DFT results

When HfO$_8$TiZr$_2$ (space group I$\bar{4}$2m, #121) is calculated with PBE0 (remark: doubtful: it includes the strain energy of another functional's geometry), the energy relative to the composition-weighted average of Zr$_3$TiO$_8$ and Hf$_3$TiO$_8$ in their I$\bar{4}$2m forms is 0.190 meV per atom.